Computed values

We ran r²SCAN+rVV10 on a gold adatom on silver (110) (remark: this method missed its lab check on barriers) and found that its hopping diffusion barrier E_hop along the lowest-barrier direction is 0.377 eV, its hopping barrier in the direction with the second-lowest diffusion barrier is 1.132 eV and its adatom–substrate atom exchange barrier is 0.276 eV.

When a single Sb adatom on bare TiC(100) is calculated with r²SCAN+rVV10 (remark: this method missed its lab check on barriers), the hopping diffusion barrier E_hop along the lowest-barrier direction is 0.221 eV.